Simulation summary

Zr substituting for Sn in Ba2SnBiO6 (space group Fm-3m) (1 in 4) was studied in r2SCAN-L (remark: doubtful: it includes the strain energy of another functional's geometry), where its substitution energy E_sub equals -5.07 eV.
Si substituting for Bi in LaPd6Bi (space group P4/mmm) (1 in 4) was studied in optPBE-vdW, where its substitution energy E_sub equals -0.12 eV.
Within DFT (PBEsol), a Pt-on-Ir substitution (PtIr) in trigonal Al6IrSi2 (space group P31m, trigonal) (1 in 6) is found to have a substitution energy E_sub of -0.05 eV.
Within DFT (r2SCAN), Ga substituting for Sn in SnSi5C6 (space group Pmm2) (1 in 6) (remark: doubtful) is found to have a substitution energy E_sub of -0.66 eV.
A Ge-on-Si substitution (GeSi) (site 1 of 2) in tetragonal ordered Mg0.5Cd0.5SiP2 (space group I-4, tetragonal) (1 in 8) was studied in MACE-MPA-0 (machine-learned potential), where its substitution energy E_sub equals 0.45 eV.
Within DFT (PBEsol), Na substituting for K in KICl2 (space group P63/mmc) (1 in 8) is found to have a substitution energy E_sub of 0.50 eV.
I substituting for Br (site 2 of 2) in Cs4HClBr2 (space group P2/m) (1 in 8) was studied in PET-OMat-S+D3(BJ) (machine-learned potential), where its substitution energy E_sub equals 0.48 eV.
A P-on-As substitution (PAs) (next to 4 Y and 2 Zr) in orthorhombic As4Y3Zr (space group Cmmm, orthorhombic) (1 in 16) was studied in r2SCAN+SOC (remark: doubtful: it includes the strain energy of another functional's geometry), where its substitution energy E_sub equals -0.15 eV.
Na substituting for Ca in Ca2PtZn3Ga4 (space group P-4m2) (1 in 8) was studied in DFT (r2SCAN) (remark: doubtful), where its substitution energy E_sub equals 1.53 eV.
Within DFT (PBEsol), Ca substituting for Ti in rock-salt TiC (space group Fm-3m) (1 in 16) is found to have a substitution energy E_sub of 5.63 eV.
A Sb-on-Ge substitution (SbGe) (6-fold site) in rhombohedral BaGe7P12 (space group R-3, rhombohedral) (1 in 14) was studied in DFT (r2SCAN), where its substitution energy E_sub equals 0.74 eV.
Within PET-OMat-S (machine-learned potential), Au substituting for Zn (5-fold site) in Ba2MgZn3Ga4 (space group C222) (1 in 9) is found to have a substitution energy E_sub of -0.70 eV.
A S-on-As substitution (SAs) in cubic AsCoTe (space group P2_13, cubic) (1 in 16) was studied in hybrid DFT (HSE06) (remark: doubtful: it includes the strain energy of another functional's geometry), where its substitution energy E_sub equals 0.44 eV.
A Ti-on-Ga substitution (TiGa) in Heusler Co2FeGa (1 in 8) was studied in r2SCAN+rVV10 (remark: doubtful), where its substitution energy E_sub equals -0.34 eV.
Si substituting for Sb in HgSbAs (space group P3m1) (1 in 9) was studied in hybrid DFT (HSE06), where its substitution energy E_sub equals 0.37 eV.
Within TPSS, a P-on-Se substitution (PSe) in tetragonal ordered BeSe0.25Te0.75 (space group P-4m2, tetragonal) (1 in 8) (remark: doubtful: it includes the strain energy of another functional's geometry) is found to have a substitution energy E_sub of 1.76 eV.